Ba₃Al₃SiGe₂ (R32, rhombohedral), (10-10) slab, 4.4 Å slab; PBE; mean distance to the nearest neighbour: 2.756 Å; distance between the film's outermost nuclei: 3.936 Å; shortest distance between two atoms: 2.442 Å
Rb₂OsBr₆ (Fm-3m, cubic), (111) slab, 6.0 Å slab; CHGNet 0.3.0 (machine-learned potential); surface energy: 0.03 J/m²
ordered YScAl₀.₅In₀.₅N₃ (P2/m, monoclinic); PBEsol (remark: doubtful); mean electronic relative permittivity: 9.490; long-wavelength refractive index (mean over directions): 3.081
Pb2SSe (R-3m), (11-20) surface, 8.5 Å film; HSE06; ionization potential: 5.03 eV